{"compound": "FrAuI2Cl", "space_group": "I4/mmm", "system": "(100) surface, 16.2 Å film", "method": "HSE06", "E_vac − E_CBM [eV]": 4.76}
{"compound": "Ag₂SiAs₂(1 1 0) surface", "space_group": "I-42d", "system": "slab thickness = 14.4 Å", "method": "r2SCAN+D3(BJ)-ATM", "E_vac − E_CBM [eV]": 4.01}
{"compound": "Sr₂CuCrO₃S(1 0 0) surface", "space_group": "P4/nmm", "system": "slab thickness = 3.9 Å", "method": "r²SCAN", "E_vac − E_CBM [eV]": 1.32}
{"compound": "lanthanum dititanate", "system": "(110)-cut slab, slab thickness of about 12 Å, indexed in the ordered cell, O atoms nearest the surface replaced with Se", "method": "r²SCAN", "E_vac − E_CBM [eV]": 3.36}